Calculated properties

* Pca2_1 ZrO2 (101) slab in vacuum (8 cation layers), polar axis: c, biaxial strain: +1.5%, adsorbates per 38 Å² cell: 1 OH⁻ (positive face) + 1 H⁺ (negative face): r²SCAN+rVV10 (remark: not checked against measurements) effective coordination number in cation layer 1 (counted from the polarization's positive face) 5.6, effective coordination number in cation layer 2 (counted from the polarization's positive face) 6.2, effective coordination number in cation layer 3 (counted from the polarization's positive face) 6.8, effective coordination number in cation layer 4 (counted from the polarization's positive face) 6.7, effective coordination number in cation layer 5 (counted from the polarization's positive face) 6.7, effective coordination number in cation layer 6 (counted from the polarization's positive face) 6.7
* PCl3 adsorbed on the hydroxylated α-Al2O3 (0001) surface (15.3 bridging OH nm⁻²), coverage 0.73 per nm², reacted: split into PCl2 (on O) and HCl (with H from the surface, unbound), 1 P-Cl bond opened: rev-vdW-DF2//r²SCAN+rVV10 (remark: not checked against measurements; other products may be lower) reactive adsorption energy from the gas (negative if exothermic) -0.98 eV
* bare ruthenium(0001), reaction [C2H5O]* + MoCl5 → Cl* + [C2H5O]MoCl4 at a full inhibitor layer of ethanol (bound by EtOH → C2H5O* + ½ H2; 5.7 per nm²), 1.57 nm² periodic slab model: optB88-vdW//r²SCAN+rVV10 (remark: not checked against measurements; a lower path may exist; from a constrained structure, not a true saddle; the products lie above the transition state; the top may be a constrained point on the way into the layer) transition-state energy (relative to the separated reactants) -0.74 eV
* gas-phase reaction Cu(hfac)2(OMe2) → Cu(hfac)2 + Me2O, hfac: hexafluoroacetylacetonato: a collision-limit estimate on PBE0-D3(BJ) (remark: not checked against measurements) log10 of an upper bound on the high-pressure rate constant in s⁻¹ (200 °C) 12.3
* amorphous In-Zn-O with In:Zn = 1:2, In atom (bonded to 5 O; 3.91 Å from the defect) (the lower in coupling of 2 such) at an O vacancy (charge 0; the missing O was bonded to 2 In and 3 Zn; nearest metals Zn at 2.0 Å, In at 2.0 Å, Zn at 2.1 Å, In at 2.2 Å and Zn at 2.5 Å): HSE06 on r²SCAN geometries (remark: such values missed their lab check, which had only other elements; a learned potential made the glass; it may ionize in a larger cell) quadrupole coupling C_Q of ¹¹⁵In -207 MHz
* gaseous Ni(MeCp), name: (methylcyclopentadienyl)nickel: ωB97X-D3(BJ) zero-point energy 3.009 eV
* gaseous Ru(N2), name: (dinitrogen)ruthenium: ωB97M-V//ωB97X-D3(BJ) (remark: not checked against measurements; unsure, as CCSD(T) disagrees; spin-contaminated) vertical electron affinity 0.67 eV, adiabatic electron affinity 0.69 eV, anion vertical detachment energy 0.78 eV
* sphalerite-type Ga0.75Sc0.25N with Al occupying 16.7% of the cation sublattice, no applied stress, one SQS realization with cell contents Ga28Sc12Al8N48: HSE06 on r²SCAN+rVV10 geometries (remark: this method missed its lab check) theoretical band gap (counting any defect levels) 3.88 eV
* gas-phase reaction Ir(acac)(chd) → Ir(chd) + acac, acac: acetylacetonato, chd: 1,3-cyclohexadiene: ωB97M(2)//PBE0-D3(BJ) (remark: not checked against measurements) bond dissociation enthalpy at 298 K 516.2 kJ/mol
* the gas-phase ligand exchange SiCl4 + AlH(CH3)2 → SiHCl3 + Al(CH3)2Cl: ωB97X-D3(BJ) Si-H distance (new bond in the first product) 1.47 Å, Si-H Mayer bond order (new bond in the first product) 0.94, Hirshfeld charge on the Si in the first product 0.35 e, Al-Cl distance (new bond in the second product) 2.11 Å, Al-Cl Mayer bond order (new bond in the second product) 1.14, Hirshfeld charge on the Al in the second product 0.58 e
* InF3(01-12), reaction In(PMe3)* + 3 F* → In vacancy + InF3(PMe3)(g) at a top In atom (originally bonded to 6 F), 1.17 nm² cell: ωB97M-V//r²SCAN+rVV10 (remark: not checked against measurements) desorption energy of the etch product 4.77 eV
* m-Hf0.5Zr0.5O2 (-111) slab in vacuum (P21/c, 5 cation layers), 1 H2O adsorbed on each side of the slab per 44 Å² cell, alternating Hf and Zr cation planes: one-shot HSE06 on r²SCAN+rVV10 orbitals and geometries (remark: not checked against measurements; sensitive to the arrangement of H; the k-mesh can miss a band edge) ionisation energy (face with the higher vacuum level) 7.74 eV, ionisation energy (face with the lower vacuum level) 7.18 eV, electron affinity (face with the higher vacuum level) 2.21 eV, electron affinity (face with the lower vacuum level) 1.64 eV, theoretical band gap (counting any surface states) 5.53 eV